First-principles data

BaScPt in P4/nmm
functional: r2SCAN+rVV10
net magnetic moment: 0.00 μB/atom

BaSrAu in I4mm, no. 107
functional: r2SCAN+rVV10
net magnetic moment: 0.00 μB/atom

SrCa2Zn in Immm, no. 71
functional: DFT-r2SCAN
net magnetic moment: 0.00 μB/atom

La7TcCl12 in R-3, no. 148
functional: r2SCAN+rVV10
net magnetic moment: 0.00 μB/atom

Sr3Ca2P3 in P6_3/mcm, no. 193
functional: r2SCAN+rVV10
net magnetic moment: 0.00 μB/atom

Fe(SO4)2 in P-1
functional: r2SCAN+rVV10
net magnetic moment: 0.00 μB/atom

Ag2CdF6 in P-1, no. 2
functional: DFT-r2SCAN
net magnetic moment: 0.00 μB/atom

VWO4 in Cmcm
functional: r2SCAN+U
net magnetic moment: 0.50 μB/atom

Mn(SO4)2 in P-1
functional: r2SCAN+U+rVV10
net magnetic moment: 0.00 μB/atom

monoclinic TiO in C2/m
functional: r2SCAN+U
net magnetic moment: 0.00 μB/atom

BaIrSi in P4/nmm, no. 129
functional: r2SCAN+rVV10
net magnetic moment: 0.00 μB/atom

Ni(CO3)(O2) in P1, no. 1
functional: r2SCAN+U+rVV10
net magnetic moment: 0.00 μB/atom

La4Ga3Al in Pmm2, no. 25
functional: DFT-r2SCAN
net magnetic moment: 0.00 μB/atom

Ba8Au4Zn in C2/m, no. 12
functional: DFT-r2SCAN
net magnetic moment: 0.03 μB/atom

rock-salt neptunium monoarsenide
functional: DFT-r2SCAN
net magnetic moment: 1.98 μB/atom

BaRhZn in P4/nmm
functional: DFT-r2SCAN
net magnetic moment: 0.00 μB/atom